Crystal; Case; Method; Remark; Initial-state ⟨EB(defect) − EB(no defect)⟩ for the O 1s level of the same atoms [eV]
a-InGaZnO (In:Ga:Zn = 5:1:6); "12 non-hydroxyl O atoms (those within 4 Å of the defect) at interstitial H (charge +1; as a hydroxyl; nearest metals Zn at 2.4 Å, Zn at 2.4 Å, In at 2.6 Å, Ga at 2.7 Å and In at 2.9 Å)"; r2SCAN meta-GGA; "not checked against measurements; a learned potential made the glass; without the cell's charged background, about 0.2 eV higher per unit of positive charge"; 0.14